Calculated properties

Calculations on Sn2Ge2SSe3 [R-3m] (+1.6% biaxial strain in the (0001) plane) with DFT-LDA yield a cell volume per atom of 23.0 A^3/atom.

Calculations on SeTeZn₂ [#156] (uniaxial strain ε = +3% along [0001]) with PBE+D3(BJ) yield an energy relative to the unstrained structure of 6.443 meV/atom and a uniaxial stress (tension positive) of 2.780 GPa.

With PBE+U, we obtain for AgFeLi₄O₄ [#41] a cell volume per atom of 11.1 A^3/atom.

With GGA-PBE, we obtain for CoFe₃Ni₅Pt₃ [#47] (remark: doubtful: it includes the strain energy of another functional's geometry) a formation energy of -0.12 eV/atom.

Calculations on WMo4 [I4/m] (+0.5% biaxial strain in the (100) plane) with DFT-LDA yield a c-axis length of 3.128 Å, a mass per unit volume of 12.40 g/cc, an average nearest-neighbor distance of 2.694 Å, a shortest Mo–neighbor distance in the first coordination shell of 2.693 Å, a maximum first-shell Mo–neighbour separation r_max of 2.711 Å and an out-of-plane strain normal to (100) of -0.419 %.

Calculations on AlNiZr [#189] with GGA-PBE yield an electronic DOS in a window of about ±0.2 eV centered on the Fermi energy of 0.540 states/eV per atom.

With r2SCAN+rVV10, we obtain for CdZnSe2 [P-4m2] (+3% biaxial strain in the (001) plane, other dimensions held) an average electron effective mass of 0.10 m_0.

With PBE+U, we obtain for Zn2NbVO7 [Ima2] a cell volume per atom of 12.9 A^3/atom.